DFT results

| formula | symmetry | case | theory | remark | result | experimental value |
|---|---|---|---|---|---|---|
| (010) orthorhombic CsBr₃ surface | Pnma | 9.8 Å slab | DFT (r2SCAN) | - | ionization energy 6.23 eV | - |
| monoclinic Co₂Ge₃O₈ | C2/m | - | PET-OMat-S (machine-learned potential) | without LO-TO splitting | top optical phonon 705 cm-1 | - |
| Ag2In6Sn | Cm | neutral Sn-on-In antisite (site 6 of 6), 27-atom cell | DFT (PBEsol) | - | density of states within about 0.4 eV of the Fermi level 0.411 states/eV per atom | - |
| CeRuSi3 | I4mm | (100) surface, 4.1 Å film | DFT (PBEsol) | - | surface energy 1.65 J/m2 | - |
| (001) monoclinic BaTiO₃ surface | C2/c | 11.9 Å slab | HISS | - | calculated smallest direct gap 6.040 eV | bulk BaTiO3 (tetragonal, P4mm): smallest direct gap = 3.05 eV (single crystal, 298 K, from k^2 extrapolation, optical absorption edge) |
| tetragonal Ti₃Ta₂NbRu₆ | I4mm | point defect Vac(Ru) (q = 0) (site 1 of 3), relative to the pure elements, supercell of 24 atoms | hybrid DFT (HSE06) | doubtful: it includes the strain energy of another functional's geometry | defect formation energy 2.01 eV | - |
| (100) tetragonal MnNbO₄ surface | I4̄m2 | 7.8 Å slab | DFT (PBEsol) | - | surface energy 0.60 J/m2 | - |
| hexagonal Pt₃B | P6₃22 | point defect S(B), 1 out of 6 | DFT (PBEsol) | - | density of states within about 0.4 eV of the Fermi level 0.503 states/eV per atom | - |
| Ti4MoSi3 | Cmmm | neutral Si vacancy (next to 1 Mo, 3 Si and 8 Ti), 32-atom cell | DFT (PBEsol) | - | density of states within about 0.4 eV of the Fermi level 0.791 states/eV per atom | - |
| tetragonal Cu₃AsSe₄ | I4̄2m | point defect Rh(Cu) (site 1 of 2), 1 out of 12 | DFT (r2SCAN) | - | substitution energy 0.58 eV | - |
| tetragonal CdHg₄Se₄Te | I4̄m2 | - | r²SCAN+D3(BJ)-ATM | - | calculated band gap 0.00 eV | - |
| monoclinic InAl₅Sb₆ | Pm | point defect Vac(Sb) (q = 0) (site 5 of 6), 24-atom host supercell | HSE03 | - | calculated gap between filled and empty levels 0.000 eV | - |